Compound; System; Functional; Remark; Result
interstitial Cl in amorphous Ga-Zn oxide (Ga:Zn = 2:1); at a site where it rests at charge -1 as a chloride ion, with Cl bonded to Ga at 2.29 Å, Ga at 2.60 Å, Fermi level at the conduction band minimum, against ½Cl2; DD-PBE0; "a learned potential made the glass; not checked against measurements; one site in one model"; E^f (q = -1) -1.66 eV
NiCp adsorbed on Al/Ni-terminated NiAl(110); -; r2SCAN+rVV10//rev-vdW-DF2; the same calculation in rev-vdW-DF2 missed its lab check; energy of formation from Ni(s), CH₄(g) and H₂(g) 5.62 eV
PO adsorbed on the Si-terminated Mo₃Si(110) surface; -; r2SCAN+rVV10//rev-vdW-DF2; the same calculation in rev-vdW-DF2 missed its lab check; reaction energy to form it from the gases H₂O, PH₃ and H₂ -1.08 eV
interstitial Cl in amorphous In-Ga-Zn-O with an In:Ga:Zn atomic ratio of 1:1:2; where at net charge -1 it sits as a chloride ion forming a 2.61 Å Cl–Ga bond plus 2.62 Å and 2.70 Å Cl–In bonds, electron chemical potential at the CBM, referred to (1/2)Cl₂; DD-PBE0; "a learned potential made the glass; not checked against measurements; one site in one model"; E^f (q = -1) -1.42 eV
V_O in a-In-Zn-O (In:Zn = 1:2); site mean, EF set to the CBM, μ = ½E(O₂); DFT-HSE06; "a learned potential made the glass; not checked against measurements"; E^f (q = +2) 2.66 eV
CHCHCCH adsorbed on Si-terminated IrSi(011) (axes b < a < c); -; r2SCAN+rVV10//rev-vdW-DF2; the same calculation in rev-vdW-DF2 missed its lab check; E_f (vs. CH₄(g), H₂(g)) 4.91 eV
H interstitial near the m-HfO₂(001)/a-SiO₂ interface; 1.5 Å into the amorphous SiO2 from interface 1, bonded to 1 O at charge +1, bonded to 1 Si at charge -1, Fermi level at the VBM of monoclinic HfO2, against H2 molecules; DFT-r2SCAN; "one site in one model; not checked against measurements"; "defect formation energy E_f for q = +1 -2.65 eV; defect formation energy E_f for q = -1 3.93 eV"
interstitial molecular N₂ in amorphous In-Ga-Zn-O with In:Ga:Zn of 2:1:2; at a site next to a void, relaxing in charge state 0 to molecular N₂ with one N not bonded to any metal and the other bonded to Zn at 2.34 Å, Fermi level at the CBM, relative to N₂ gas; DFT-r2SCAN; "a learned potential made the glass; not checked against measurements; without dispersion; one site in one model"; E^f (q = 0) 1.31 eV